Calculated properties

Crystal	Symmetry	System	Method	Remark	IP [eV]
Cs4 O4 Pt1	I4/m	(100) slab, 8.5 Å film	r2SCAN	-	1.9
Cu1 Li5 O4	C2/m	(100) slab, 6.7 Å film	HSE06	-	6.5
In2Al3Sb5	Imm2	(100) surface, 8.9 Å film	PBEsol	-	4.8
Na2TiO3	C2/c	(001) surface, 10.0 Å film	HSE12s	-	6.3
Hf1 S8 Sn2 Zr1	I-4m2	(100) slab, 12.5 Å film	r²SCAN+D3(BJ)-ATM	-	6.3
TiSnS4	P21/c	(001) surface, 9.1 Å film	HISS	-	6.1
Cl2 O4 Sr1	Ccce	nanosheet, 1 layer	PBEsol+D3	-	4.8
Ga2 Se1 Te1	P3m1	nanosheet, 3 layers	LDA	doubtful	4.5
HfZr2S3Se3	-	sheet	HSE06	doubtful	6.5
tetragonal yttrium niobate	I41/a	(001) slab, 13.6 Å film	HSE06	-	8.3
Cd1 S1 Se4 Zn4	I-4m2	(100) slab, 8.0 Å film	HSE06	-	6.2
In1 Sb1 Se1 Te2	R3m	nanosheet, 1 layer	LDA	doubtful	4.9
NaYTl2Cl6	R-3	(11-20) surface, 11.3 Å film	TM	-	6.9
F6 Pb1 Zn1	R-3	(10-10) slab, 4.6 Å film	sX-LDA	-	10.5
Mo2 Se1 Te3	Cm	nanosheet, 1 layer	HSE06	doubtful	5.5
KCNSe	P21/c	(010) surface, 11.2 Å film	HSE12	-	6.3